Eu3ScPt4 (No. 123) by r²SCAN -> formation energy -1.1 eV per atom
ScZr4In (No. 65) by r2SCAN+SOC -> formation energy -0.2 eV per atom
Sr2Bi2O2Se3 (No. 12) by r²SCAN -> formation energy -1.7 eV per atom
CaZnV2O7 (No. 5) by r2SCAN+D3(BJ)-ATM -> formation energy -2.6 eV per atom
CrRh2Sn (No. 139) by rSCAN (remark: doubtful: it includes the strain energy of another functional's geometry) -> formation energy -0.4 eV per atom
MnCo2Ni9 (No. 139), I4/mmm ordering, 56% unlike pairs by PBEsol -> formation energy 0.0 eV per atom
Fe3CoSi4 (No. 146) by PET-OMat-S (machine-learned potential) -> formation energy -0.5 eV per atom
Y2ScIrAl3Sn2 (No. 38) by MS-PBEl (remark: doubtful: it includes the strain energy of another functional's geometry) -> formation energy -0.8 eV per atom
CsAgCdTe2 (No. 119) by PBEsol -> formation energy -0.6 eV per atom
Hf6Ga2C (No. 123) by MACE-MPA-0 (machine-learned potential) -> formation energy -0.4 eV per atom
AuAgCl5 (No. 12) by SG4 (remark: doubtful: it includes the strain energy of another functional's geometry) -> formation energy -0.3 eV per atom
AlGa2N2P (No. 44) by r²SCAN -> formation energy -0.6 eV per atom
MgInN (No. 129) by r2SCAN+rVV10 -> formation energy -0.4 eV per atom
CaMgPH (No. 166) by MACE-MPA-0+D3(BJ) (machine-learned potential) -> formation energy -0.9 eV per atom
Ta2CoPt2CuAl2 (P-4m2) by r²SCAN -> formation energy -0.5 eV per atom
Zr4PdPtNi2Si4 (No. 6) by MACE-MPA-0 (machine-learned potential) -> formation energy -0.8 eV per atom
Pd3Cu2In2 (No. 12) by r²SCAN -> formation energy -0.4 eV per atom
InGaSe2 (P3m1) by r²SCAN (remark: doubtful: it includes the strain energy of another functional's geometry) -> formation energy -0.7 eV per atom
Fe4As3PSe4 (No. 2), P-1 ordering, 50% unlike pairs by MACE-MPA-0 (machine-learned potential) -> formation energy -0.3 eV per atom
Ag5Al2 (No. 139) by PET-OMat-S (machine-learned potential) -> formation energy -0.1 eV per atom
Sc2CS (R-3m) by HSE06 (remark: doubtful: it includes the strain energy of another functional's geometry) -> formation energy -1.5 eV per atom
ZnAl4As4Te (No. 160) by HSE06 -> formation energy -0.6 eV per atom
LuIn2 (P6/mmm) by r²SCAN -> formation energy -0.4 eV per atom
Mg3Cu4In (No. 139) by PET-OMat-S (machine-learned potential) -> formation energy -0.1 eV per atom